Relaxed structures from a DFT study of an ordered monolayer of the phosphonic acid C2H7O3P (R-PO(OH)2 → RPO3H* + ½ H2, R = ethyl) on bare Cu(111)

They can include metastable forms, forms that only their symmetry keeps from distorting, and reference structures, such as a clean host or a free molecule. Many lattices were held, and may come from another functional. Learned potentials proposed many of the starting structures, and made any amorphous part.

A slab (4 C, 28 Cu, 12 H, 6 O and 2 P atoms), relaxed in rev-vdW-DF2 with the first 14 atoms held:
52
Lattice="-6.2938 6.5407 0 -3.7763 -2.1802 0 0 0 30" pbc="T T F"
Cu -3.776 -0.727 1
Cu -1.259 -0.727 1
Cu -5.035 1.453 1
Cu -2.518 1.453 1
Cu -8.811 3.634 1
Cu -6.294 3.634 1
Cu -3.776 3.634 1
Cu -2.518 -1.453 3.055
Cu -6.294 0.727 3.055
Cu -3.776 0.727 3.055
Cu -1.259 0.727 3.055
Cu -7.553 2.907 3.055
Cu -5.035 2.907 3.055
Cu -6.294 5.087 3.055
Cu -7.538 4.368 5.104
Cu -5.007 4.363 5.143
Cu -5.038 -0.004 5.194
Cu -2.532 -0.011 5.174
Cu -0.007 -0.002 5.155
Cu -6.277 2.16 5.17
Cu -3.776 2.186 5.156
Cu -8.774 3.626 7.137
Cu -2.549 1.436 7.213
Cu -6.231 3.654 7.153
Cu -7.557 5.807 7.218
Cu -3.834 -0.773 7.277
Cu -5.032 1.469 7.269
Cu -3.735 3.69 7.288
O -7.89 4.595 8.871
O -3.779 1.36 9.01
O -4.031 -1.417 9.371
O -7.253 1.666 9.417
P -9.009 4.561 9.937
H -4.643 4.655 9.982
H -5.05 -0.552 10.054
P -3.404 2.437 10.052
O -5.405 5.232 10.374
O -5.76 -0.075 10.64
H -2.144 -0.046 11.188
H -5.46 2.694 11.204
C -2.22 -1.114 11.435
C -4.439 2.432 11.529
H -7.492 5.069 11.646
H -4.476 1.395 11.888
H -7.659 2.235 12.291
H -4.171 -0.994 12.434
C -3.145 -1.335 12.638
C -3.939 3.372 12.634
H -9.481 4.143 12.921
H -6.72 0.889 12.991
H -2.768 -0.769 13.505
H -4.631 3.339 13.49

A slab (4 C, 28 Cu, 12 H, 6 O and 2 P atoms), relaxed in rev-vdW-DF2 with the first 14 atoms held:
52
Lattice="-6.2938 6.5407 0 -3.7763 -2.1802 0 0 0 30" pbc="T T F"
Cu -3.776 -0.727 1
Cu -1.259 -0.727 1
Cu -5.035 1.453 1
Cu -2.518 1.453 1
Cu -8.811 3.634 1
Cu -6.294 3.634 1
Cu -3.776 3.634 1
Cu -2.518 -1.453 3.055
Cu -6.294 0.727 3.055
Cu -3.776 0.727 3.055
Cu -1.259 0.727 3.055
Cu -7.553 2.907 3.055
Cu -5.035 2.907 3.055
Cu -6.294 5.087 3.055
Cu -3.786 -2.157 5.141
Cu -5.037 4.344 5.144
Cu -7.536 4.36 5.111
Cu -5.009 0.007 5.181
Cu -2.52 -0.016 5.162
Cu -6.297 2.173 5.209
Cu -3.784 2.185 5.159
Cu -2.518 1.441 7.149
Cu -8.8 3.642 7.092
Cu -1.232 -0.698 7.189
Cu -5.05 1.422 7.269
Cu -6.32 3.647 7.255
Cu -3.809 3.637 7.275
Cu -3.748 -0.734 7.379
O -7.17 4.823 8.948
O -3.318 -1.039 9.323
O -5.031 1.309 9.294
O -4.279 3.723 9.293
H -5.913 0.373 9.978
P -8.33 4.981 9.981
P -4.324 2.411 10.105
H -8.417 2.776 10.067
O -2.859 1.987 10.478
O -8.542 3.582 10.69
H -1.275 0.442 10.988
C -1.536 -0.549 11.381
H -6.189 3.072 11.384
C -5.238 2.579 11.652
H -6.901 5.539 11.76
H -5.499 1.546 11.94
H -3.548 -0.062 12.083
C -2.603 -0.464 12.476
H -4.303 4.333 12.573
C -4.538 3.287 12.815
H -2.807 -1.452 12.917
H -3.609 2.767 13.091
H -2.261 0.204 13.283
H -5.2 3.284 13.695
